First-principles data

the reaction Ru(acac)* → Ru* + acac* on Ru(10-15), acac: acetylacetonate; harmonic transition-state theory on RPBE//rev-vdW-DF2; base-10 logarithm of the forward reaction rate constant in s⁻¹ at 200 °C: 7.4; base-10 logarithm of the forward reaction rate constant in s⁻¹ at 300 °C: 8.3; base-10 logarithm of the forward reaction rate constant in s⁻¹ at 400 °C: 8.9; log10 of the reverse rate constant in s⁻¹ at 300 °C, per site at unit coverages: 6.1
the reaction BH2OH* → BH2* + OH* on Mo(110); harmonic transition-state theory on r2SCAN+rVV10//rev-vdW-DF2 (remark: the same calculation in rev-vdW-DF2 missed its lab check on barriers); base-10 logarithm of the forward reaction rate constant in s⁻¹ at 200 °C: 6.0; base-10 logarithm of the forward reaction rate constant in s⁻¹ at 300 °C: 7.3; base-10 logarithm of the forward reaction rate constant in s⁻¹ at 400 °C: 8.2; log10 of the reverse rate constant in s⁻¹ at 300 °C, per site at unit coverages: 2.7; log10 of the reaction probability per gas-surface collision at 300 °C: 0.0